DFT results

Compound & Case & Method & Remark & O 1s BE shift (initial state only) vs. mean O BE of the defect-free film [eV] & Initial-state chemical shift of the O 1s XPS binding energy from the same atom's defect-free value [eV] \\
\hline
low-density amorphous structure of InGaZnO4 at 5.53 grams per cubic centimetre & O atom (bonded to 1 In, 1 Ga and 2 Zn; 3.82 Å from the defect) at interstitial H (charge -1; as H on metal; nearest metals In at 1.8 Å, In at 2.0 Å, In at 3.3 Å, Zn at 3.4 Å and Ga at 3.4 Å) & r²SCAN & not checked against measurements; a learned potential made the glass; usually not the lowest form at this charge; without the cell's charged background, about 0.2 eV higher per unit of positive charge; with the core hole its sign may differ & 0.48 & -0.15 \\